1. the reaction CH3CH2C(C)(O)CHCC* → CH3CH2C(C)O* + CHCC* on Ru(10-15): harmonic transition-state theory on rev-vdW-DF2 (remark: this method missed its lab check on barriers) lg(k_fwd/s⁻¹) at 200 °C 4.6, lg(k_fwd/s⁻¹) at 300 °C 6.2, lg(k_fwd/s⁻¹) at 400 °C 7.3, common logarithm of the rate constant of the back reaction in s⁻¹ per site, at 300 °C and unit coverages 0.3